Task: estimate the RPBE//r2SCAN+rVV10 result for the reaction Mg(C5H5)2(g) + H* → MgC5H5* + C5H6(g) (exchange with a surface group; the molecule's C atom bonds to the surface group's H atom, and the rest of the molecule stays on the surface) at a surface P atom on H-covered GaP(001)-2×2 (one H on each dimer, 1.18 nm² cell) (remark: not checked against measurements).
Answer: Ea from the adsorbed state 1.10 eV, ΔE‡ measured from the infinitely separated reactants 1.85 eV, energy barrier of the reverse surface reaction, from adsorbed products 1.14 eV and effective energy barrier including the desorption step (largest climb from any state to any later state) 1.85 eV

Q: What does RPBE//r2SCAN+rVV10 give for the reaction GeCl2(g) + Cl* → GeCl3* (insertion in a surface bond) at a surface Ge atom next to Ge on Cl-covered Si(001)-2×1 (2.36 nm² cell) (remark: not checked against measurements)?
A: The Ea from the adsorbed state is 1.12 eV, the ΔE‡ measured from the infinitely separated reactants is 1.23 eV, the reverse activation barrier Ea(rev) is 0.56 eV and the maximum uphill energy along the reaction pathway, from any state to any later one is 1.23 eV.